Computed values

crystal	space group	system	measured	functional	elastic shear modulus [GPa]	Young's modulus of elasticity [GPa]
TaOsGe	Pnma	-	-	r²SCAN	90	242
ErMoB3	P21/m	-	-	GGA-PBE	134.7	325
HfOs2	P63/mmc	-	-	GGA-PBE	93.5	252
LaGdAu2	Fm-3m	-	-	r²SCAN	20	55
YbMgSi	P-62m	-	-	r²SCAN	50.2	117
K2Na13Bi5	I4/mmm	-	-	r²SCAN+rVV10	14	34
Zr3Ta2Os2Ir3	Immm	-	-	GGA-PBE	72	195
Sc2Rh3Ir3B	Fmm2	no spin	-	r²SCAN	120	308
CrB-type nickel monoboride	-	-	-	GGA-PBE	110	289
TlAuCl2	Pa-3	-	-	r²SCAN	3	7
Y3Zr2Si3	P63/mcm	-	-	GGA-PBE	58	143
Ti3PtB4	P-6m2	-	-	GGA-PBE	126	317
LaZn2	P6/mmm	-	-	r²SCAN	17	47
Lu2ZnPtO6	P21/c	-	-	r²SCAN	61	164
LiSiB	F-43m	-	-	r²SCAN	143	308
MnCrO3(OH)	Pm	-	-	r²SCAN+U	129	317
YCd2	P-3m1	-	-	r²SCAN	17	46
SrTcRhSi2	P4/nmm	no spin	-	r²SCAN	59.2	144
rutile (titania)	-	-	shear modulus = 111 GPa (rutile), Young's modulus = 293 GPa (rutile, isotropic average)	r²SCAN	119.6	307
Rb2La2Ti3O10	I4/mmm	-	-	r²SCAN+rVV10	55	142
KEuTa2O6	Fm-3m	-	-	r²SCAN	112	284
VNiPt	Imm2	-	-	r²SCAN	104	275
MnFeGe4	P4/nbm	-	-	r²SCAN	69.3	160
HfZrO4 (HZO)	Pc	-	-	r²SCAN	112	286